DFT results

HSE06 predicts that the C-Sn pair (C_O–Sn_Hf) in monoclinic hafnium(IV) oxide (P2_1/c, monoclinic) (most stable geometry for each charge state) (remark: not checked against measurements) has a formation energy change ΔE_form at the VBM for defect charge +2 and a -1.5% hydrostatic change in cell volume of 126 meV, a formation energy change ΔE_form at the VBM for defect charge +2 and a +1.5% hydrostatic change in cell volume of -163 meV, a formation enthalpy change of the defect in charge state +2 with -2% equibiaxial strain in the (001) plane, Fermi energy at the valence-band edge of -27 meV, a formation enthalpy change of the defect in charge state +2 with +2% equibiaxial strain in the (001) plane, Fermi energy at the valence-band edge of -254 meV, a ΔE^f (q = +2, EF = Ev, σ ∥ [100], ε = -1%) of -113 meV and a ΔE^f (q = +2, EF = Ev, σ ∥ [100], ε = +1%) of 100 meV.

HSE06 predicts that a defect pair of vanadium at the Si position and F at an interstitial site in 4H-carborundum (P6_3mc, hexagonal) (most stable geometry for each charge state) (remark: not checked against measurements) has a formation energy change ΔE_form at the VBM for defect charge -1 and a -1.5% hydrostatic change in cell volume of 270 meV, a formation energy change ΔE_form at the VBM for defect charge -1 and a +1.5% hydrostatic change in cell volume of -262 meV, a formation enthalpy change of the defect in charge state -1 with -2% equibiaxial strain in the (001) plane, Fermi energy at the valence-band edge of 565 meV, a formation enthalpy change of the defect in charge state -1 with +2% equibiaxial strain in the (001) plane, Fermi energy at the valence-band edge of -747 meV, a strain-induced shift in formation energy for the lowest-energy defect orientation, uniaxial stress along [100], -1% strain, q = -1, EF = E_VBM of 38 meV and a strain-induced shift in formation energy for the lowest-energy defect orientation, uniaxial stress along [100], +1% strain, q = -1, EF = E_VBM of -178 meV.

HSE06 predicts that Bi on Ge's site next to interstitial H in diamond-cubic Ge (Fd-3m) (in its lowest form at each charge) has a formation energy relative to the unstrained crystal at -1.5% hydrostatic volume strain, defect charge 0 of 128 meV, a formation energy relative to the unstrained crystal at +1.5% hydrostatic volume strain, defect charge 0 of -125 meV, a formation energy shift for q = 0 under -2% in-plane biaxial strain on (001), energetically preferred orientation of 218 meV, a formation energy shift for q = 0 under +2% in-plane biaxial strain on (001), energetically preferred orientation of -222 meV, a strain-induced shift in formation energy for the lowest-energy defect orientation, uniaxial stress along [110], -1% strain, q = 0 of 43 meV and a strain-induced shift in formation energy for the lowest-energy defect orientation, uniaxial stress along [110], +1% strain, q = 0 of -65 meV.

HSE06 predicts that the Ga-vacancy pair (Ga_Zr–Va_O) in monoclinic zirconium(IV) oxide (most stable geometry for each charge state) (remark: the supercell may bias an open shell's anisotropy; not checked against measurements) has a formation energy change ΔE_form at the VBM for defect charge +2 and a -1.5% hydrostatic change in cell volume of -49 meV, a formation energy change ΔE_form at the VBM for defect charge +2 and a +1.5% hydrostatic change in cell volume of 5 meV, a formation enthalpy change of the defect in charge state +2 with -2% equibiaxial strain in the (001) plane, Fermi energy at the valence-band edge of -320 meV, a formation enthalpy change of the defect in charge state +2 with +2% equibiaxial strain in the (001) plane, Fermi energy at the valence-band edge of 18 meV, a ΔE^f (q = +2, EF = Ev, σ ∥ [100], ε = -1%) of -46 meV and a ΔE^f (q = +2, EF = Ev, σ ∥ [100], ε = +1%) of 37 meV.

HSE06 predicts that the Hf-N pair (Hf_Y–N_O) in cubic yttrium sesquioxide (Ia-3, cubic) (most stable geometry for each charge state) (remark: the supercell may bias an open shell's anisotropy; unreliable, as a carrier is only weakly bound; not checked against measurements) has a formation energy change ΔE_form at the VBM for defect charge -1 and a -1.5% hydrostatic change in cell volume of -30 meV, a formation energy change ΔE_form at the VBM for defect charge -1 and a +1.5% hydrostatic change in cell volume of 29 meV, an E_f(ε) − E_f(0) for charge state q = -1 with EF at the VBM, biaxial strain ε = -2% in the (001) plane, most favorable orientation of -76 meV, an E_f(ε) − E_f(0) for charge state q = -1 with EF at the VBM, biaxial strain ε = +2% in the (001) plane, most favorable orientation of -16 meV, a strain-induced shift in formation energy for the lowest-energy defect orientation, uniaxial stress along [110], -1% strain, q = -1, EF = E_VBM of -34 meV and a strain-induced shift in formation energy for the lowest-energy defect orientation, uniaxial stress along [110], +1% strain, q = -1, EF = E_VBM of -14 meV.

HSE06 gives vanadium at the Al position in rhombohedral lanthanum aluminium oxide (most stable geometry for each charge state) (remark: rough, as the host's stress is far from linear; not checked against measurements) a formation energy change ΔE_form at the VBM for defect charge +2 and a -1.5% hydrostatic change in cell volume of 44 meV, a formation energy change ΔE_form at the VBM for defect charge +2 and a +1.5% hydrostatic change in cell volume of -42 meV, a formation enthalpy change of the defect in charge state +2 with +2% equibiaxial strain in the (001) plane, Fermi energy at the valence-band edge of 93 meV, a strain-induced shift in formation energy for the lowest-energy defect orientation, uniaxial stress along [100], -1% strain, q = +2, EF = E_VBM of 161 meV and a strain-induced shift in formation energy for the lowest-energy defect orientation, uniaxial stress along [100], +1% strain, q = +2, EF = E_VBM of 56 meV.

HSE06 gives the Pt-S pair (Pt_Si–S_Si) in diamond cubic elemental silicon (Fd-3m, cubic) (most stable geometry for each charge state) a formation energy change ΔE_form at the VBM for defect charge +1 and a -1.5% hydrostatic change in cell volume of -40 meV, a formation energy change ΔE_form at the VBM for defect charge +1 and a +1.5% hydrostatic change in cell volume of 36 meV, an E_f(ε) − E_f(0) for charge state q = +1 with EF at the VBM, biaxial strain ε = -2% in the (001) plane, most favorable orientation of -113 meV, an E_f(ε) − E_f(0) for charge state q = +1 with EF at the VBM, biaxial strain ε = +2% in the (001) plane, most favorable orientation of 92 meV, a strain-induced shift in formation energy for the lowest-energy defect orientation, uniaxial stress along [110], -1% strain, q = +1, EF = E_VBM of -43 meV and a strain-induced shift in formation energy for the lowest-energy defect orientation, uniaxial stress along [110], +1% strain, q = +1, EF = E_VBM of 0 meV.

HSE06 gives a substitutional Zr impurity in diamond (carbon) (most stable geometry for each charge state) a formation energy change ΔE_form at the VBM for defect charge -1 and a -1.5% hydrostatic change in cell volume of 727 meV, a formation energy change ΔE_form at the VBM for defect charge -1 and a +1.5% hydrostatic change in cell volume of -713 meV, an E_f(ε) − E_f(0) for charge state q = -1 with EF at the VBM, biaxial strain ε = -2% in the (001) plane, most favorable orientation of 1353 meV, an E_f(ε) − E_f(0) for charge state q = -1 with EF at the VBM, biaxial strain ε = +2% in the (001) plane, most favorable orientation of -2080 meV, a strain-induced shift in formation energy for the lowest-energy defect orientation, uniaxial stress along [110], -1% strain, q = -1, EF = E_VBM of 292 meV and a strain-induced shift in formation energy for the lowest-energy defect orientation, uniaxial stress along [110], +1% strain, q = -1, EF = E_VBM of -517 meV.

HSE06 gives Hf at the Ga position in ZB gallium monoarsenide (most stable geometry for each charge state) a formation energy change ΔE_form at the VBM for defect charge +1 and a -1.5% hydrostatic change in cell volume of 93 meV, a formation energy change ΔE_form at the VBM for defect charge +1 and a +1.5% hydrostatic change in cell volume of -88 meV, an E_f(ε) − E_f(0) for charge state q = +1 with EF at the VBM, biaxial strain ε = -2% in the (001) plane, most favorable orientation of 210 meV, an E_f(ε) − E_f(0) for charge state q = +1 with EF at the VBM, biaxial strain ε = +2% in the (001) plane, most favorable orientation of -7 meV, a strain-induced shift in formation energy for the lowest-energy defect orientation, uniaxial stress along [110], -1% strain, q = +1, EF = E_VBM of 91 meV and a strain-induced shift in formation energy for the lowest-energy defect orientation, uniaxial stress along [110], +1% strain, q = +1, EF = E_VBM of -2 meV.

HSE06 gives the Te-H pair (Te_As–H_i) in B3 aluminium arsenide (most stable geometry for each charge state) (remark: not checked against measurements) a formation energy relative to the unstrained crystal at -1.5% hydrostatic volume strain, defect charge 0 of 84 meV, a formation energy relative to the unstrained crystal at +1.5% hydrostatic volume strain, defect charge 0 of -84 meV, a formation energy shift for q = 0 under -2% in-plane biaxial strain on (001), energetically preferred orientation of 122 meV, a formation energy shift for q = 0 under +2% in-plane biaxial strain on (001), energetically preferred orientation of -113 meV, a strain-induced shift in formation energy for the lowest-energy defect orientation, uniaxial stress along [110], -1% strain, q = 0 of 28 meV and a strain-induced shift in formation energy for the lowest-energy defect orientation, uniaxial stress along [110], +1% strain, q = 0 of -31 meV.

HSE06 gives the B-Na pair (B_Mg–Na_Mg) in magnesium monoxide (Fm-3m, cubic) (most stable geometry for each charge state) (remark: not checked against measurements) a formation energy relative to the unstrained crystal at -1.5% hydrostatic volume strain, defect charge 0 of 99 meV, a formation energy relative to the unstrained crystal at +1.5% hydrostatic volume strain, defect charge 0 of -106 meV, a formation energy shift for q = 0 under -2% in-plane biaxial strain on (001), energetically preferred orientation of 125 meV, a formation energy shift for q = 0 under +2% in-plane biaxial strain on (001), energetically preferred orientation of -230 meV, a strain-induced shift in formation energy for the lowest-energy defect orientation, uniaxial stress along [110], -1% strain, q = 0 of -4 meV and a strain-induced shift in formation energy for the lowest-energy defect orientation, uniaxial stress along [110], +1% strain, q = 0 of -79 meV.

HSE06 gives the Sn-Zr pair (Sn_Si–Zr_Si) in α-quartz silicon(IV) oxide (P3_221, trigonal) (most stable geometry for each charge state) (remark: the supercell may bias an open shell's anisotropy; not checked against measurements) a formation energy change ΔE_form at the VBM for defect charge +1 and a -1.5% hydrostatic change in cell volume of 41 meV, a formation energy change ΔE_form at the VBM for defect charge +1 and a +1.5% hydrostatic change in cell volume of -26 meV, a formation enthalpy change of the defect in charge state +1 with -2% equibiaxial strain in the (001) plane, Fermi energy at the valence-band edge of 106 meV, a formation enthalpy change of the defect in charge state +1 with +2% equibiaxial strain in the (001) plane, Fermi energy at the valence-band edge of -34 meV, a strain-induced shift in formation energy for the lowest-energy defect orientation, uniaxial stress along [100], -1% strain, q = +1, EF = E_VBM of -29 meV and a strain-induced shift in formation energy for the lowest-energy defect orientation, uniaxial stress along [100], +1% strain, q = +1, EF = E_VBM of -41 meV.

HSE06 gives the C-Ga pair (C_Al–Ga_Al) in alpha-aluminum(III) oxide (R-3c, rhombohedral) (most stable geometry for each charge state) (remark: the supercell may bias an open shell's anisotropy; not checked against measurements) a formation energy change ΔE_form at the VBM for defect charge +2 and a -1.5% hydrostatic change in cell volume of 155 meV, a formation energy change ΔE_form at the VBM for defect charge +2 and a +1.5% hydrostatic change in cell volume of -162 meV, a formation enthalpy change of the defect in charge state +2 with -2% equibiaxial strain in the (001) plane, Fermi energy at the valence-band edge of 196 meV, a formation enthalpy change of the defect in charge state +2 with +2% equibiaxial strain in the (001) plane, Fermi energy at the valence-band edge of 135 meV, a strain-induced shift in formation energy for the lowest-energy defect orientation, uniaxial stress along [100], -1% strain, q = +2, EF = E_VBM of 31 meV and a strain-induced shift in formation energy for the lowest-energy defect orientation, uniaxial stress along [100], +1% strain, q = +2, EF = E_VBM of 12 meV.

HSE06 gives the Be-Mg pair (Be_Al–Mg_Al) in wurtzite aluminium nitride (most stable geometry for each charge state) (remark: not checked against measurements) a formation energy change ΔE_form at the VBM for defect charge -1 and a -1.5% hydrostatic change in cell volume of 14 meV, a formation energy change ΔE_form at the VBM for defect charge -1 and a +1.5% hydrostatic change in cell volume of -22 meV, a formation enthalpy change of the defect in charge state -1 with -2% equibiaxial strain in the (001) plane, Fermi energy at the valence-band edge of 278 meV, a formation enthalpy change of the defect in charge state -1 with +2% equibiaxial strain in the (001) plane, Fermi energy at the valence-band edge of -343 meV, a strain-induced shift in formation energy for the lowest-energy defect orientation, uniaxial stress along [100], -1% strain, q = -1, EF = E_VBM of 54 meV and a strain-induced shift in formation energy for the lowest-energy defect orientation, uniaxial stress along [100], +1% strain, q = -1, EF = E_VBM of -63 meV.

HSE06 predicts that a vacancy of Se in zinc-blende ZnSe (F-43m) (in its lowest form at each charge) (remark: not checked against measurements) has a formation energy relative to the unstrained crystal at -1.5% hydrostatic volume strain, defect charge 0 of -145 meV, a formation energy relative to the unstrained crystal at +1.5% hydrostatic volume strain, defect charge 0 of 127 meV, a formation energy shift for q = 0 under -2% in-plane biaxial strain on (001), energetically preferred orientation of -180 meV, a formation energy shift for q = 0 under +2% in-plane biaxial strain on (001), energetically preferred orientation of 127 meV, a strain-induced shift in formation energy for the lowest-energy defect orientation, uniaxial stress along [110], -1% strain, q = 0 of -67 meV and a strain-induced shift in formation energy for the lowest-energy defect orientation, uniaxial stress along [110], +1% strain, q = 0 of 10 meV.

HSE06 gives Zr on Ga's site next to a vacancy of Ga in β-Ga2O3 (C2/m) (in its lowest form at each charge) (remark: the supercell may bias an open shell's anisotropy; not checked against measurements) a formation energy relative to the unstrained crystal at -1.5% hydrostatic volume strain, defect charge 0 of 79 meV, a formation energy relative to the unstrained crystal at +1.5% hydrostatic volume strain, defect charge 0 of -88 meV, a formation energy at -2% (001) biaxial strain relative to the unstrained crystal, q = 0 of 61 meV, a formation energy at +2% (001) biaxial strain relative to the unstrained crystal, q = 0 of -58 meV, a ΔEf (q = 0) at -1% strain under uniaxial stress along [100] of 31 meV and a ΔEf (q = 0) at +1% strain under uniaxial stress along [100] of -22 meV.

HSE06 predicts that the F-Y pair (F_O–Y_Hf) in hafnium(IV) silicate (I4_1/amd, tetragonal) (most stable geometry for each charge state) (remark: not checked against measurements) has a formation energy relative to the unstrained crystal at -1.5% hydrostatic volume strain, defect charge 0 of 189 meV, a formation energy relative to the unstrained crystal at +1.5% hydrostatic volume strain, defect charge 0 of -188 meV, a formation energy at -2% (001) biaxial strain relative to the unstrained crystal, q = 0 of 321 meV, a formation energy at +2% (001) biaxial strain relative to the unstrained crystal, q = 0 of -291 meV, a strain-induced shift in formation energy for the lowest-energy defect orientation, uniaxial stress along [100], -1% strain, q = 0 of 58 meV and a strain-induced shift in formation energy for the lowest-energy defect orientation, uniaxial stress along [100], +1% strain, q = 0 of -88 meV.

HSE06 gives the C-Sr pair (C_O–Sr_Hf) in ordered Hf0.5Zr0.5O2 (Pc, monoclinic) (chemically ordered alloy, most stable configuration at every charge state) (remark: not checked against measurements) a formation energy change ΔE_form at the VBM for defect charge -2 and a -1.5% hydrostatic change in cell volume of 373 meV, a formation energy change ΔE_form at the VBM for defect charge -2 and a +1.5% hydrostatic change in cell volume of -354 meV, a formation enthalpy change of the defect in charge state -2 with -2% equibiaxial strain in the (001) plane, Fermi energy at the valence-band edge of 402 meV, a formation enthalpy change of the defect in charge state -2 with +2% equibiaxial strain in the (001) plane, Fermi energy at the valence-band edge of -388 meV, a ΔE^f (q = -2, EF = Ev, σ ∥ [100], ε = -1%) of 70 meV and a ΔE^f (q = -2, EF = Ev, σ ∥ [100], ε = +1%) of -68 meV.

HSE06 gives the Na-Li pair (Na_Zn–Li_i) in wurtzite zinc monoxide (most stable geometry for each charge state) (remark: not checked against measurements) a formation energy relative to the unstrained crystal at -1.5% hydrostatic volume strain, defect charge 0 of 124 meV, a formation energy relative to the unstrained crystal at +1.5% hydrostatic volume strain, defect charge 0 of -124 meV, a formation energy at -2% (001) biaxial strain relative to the unstrained crystal, q = 0 of 149 meV, a formation energy at +2% (001) biaxial strain relative to the unstrained crystal, q = 0 of -169 meV, a ΔEf (q = 0) at -1% strain under uniaxial stress along [100] of 22 meV and a ΔEf (q = 0) at +1% strain under uniaxial stress along [100] of -23 meV.

HSE06 gives N on O's site next to Zr on Sc's site in cubic Sc2O3 (Ia-3) (in its lowest form at each charge) (remark: the supercell may bias an open shell's anisotropy; not checked against measurements) a formation energy change ΔE_form at the VBM for defect charge +1 and a -1.5% hydrostatic change in cell volume of 72 meV, a formation energy change ΔE_form at the VBM for defect charge +1 and a +1.5% hydrostatic change in cell volume of -69 meV, an E_f(ε) − E_f(0) for charge state q = +1 with EF at the VBM, biaxial strain ε = -2% in the (001) plane, most favorable orientation of 113 meV, an E_f(ε) − E_f(0) for charge state q = +1 with EF at the VBM, biaxial strain ε = +2% in the (001) plane, most favorable orientation of -50 meV, a strain-induced shift in formation energy for the lowest-energy defect orientation, uniaxial stress along [110], -1% strain, q = +1, EF = E_VBM of 25 meV and a strain-induced shift in formation energy for the lowest-energy defect orientation, uniaxial stress along [110], +1% strain, q = +1, EF = E_VBM of -16 meV.

HSE06 gives Ca on Ga's site next to interstitial F in wurtzite GaN (P63mc) (in its lowest form at each charge) (remark: not checked against measurements) a formation energy change ΔE_form at the VBM for defect charge -2 and a -1.5% hydrostatic change in cell volume of 363 meV, a formation energy change ΔE_form at the VBM for defect charge -2 and a +1.5% hydrostatic change in cell volume of -357 meV, a formation enthalpy change of the defect in charge state -2 with -2% equibiaxial strain in the (001) plane, Fermi energy at the valence-band edge of 673 meV, a formation enthalpy change of the defect in charge state -2 with +2% equibiaxial strain in the (001) plane, Fermi energy at the valence-band edge of -982 meV, a strain-induced shift in formation energy for the lowest-energy defect orientation, uniaxial stress along [100], -1% strain, q = -2, EF = E_VBM of 24 meV and a strain-induced shift in formation energy for the lowest-energy defect orientation, uniaxial stress along [100], +1% strain, q = -2, EF = E_VBM of -202 meV.